{"compound": "CdGe2O5Sn", "space_group": "P3m1", "system": "on the lattice of ZnGe2SnO5", "method": "r²SCAN+rVV10", "electronic density of states near the Fermi level (within about 0.2 eV) [states/eV per atom]": 0.112}
{"compound": "NbSSe", "space_group": "R3m", "system": "on the lattice of MoSSe", "method": "LDA", "electronic density of states near the Fermi level (within about 0.2 eV) [states/eV per atom]": 0.854, "⟨v_F⟩ [10⁵ m/s]": 2.387}